When Mg on Zn's site next to W on In's site in InGaZnO4 (P2/m) (Ga and Zn ordered in rows, charge +3, on the In site with 6 O at 2.15 to 2.21 Å, atom: O with 1 W at 1.88 Å, 1 Mg at 2.09 Å and 1 In at 2.32 Å, 1.9 Å from the defect) is calculated with HSE06 ΔSCF on r2SCAN geometries (remark: such values missed their lab check), the O 1s BE shift referenced to the same crystallographic site in the pristine host is 1.67 eV and the O 1s XPS chemical shift vs. the mean of all oxygen sites in the defect-free crystal is 1.43 eV.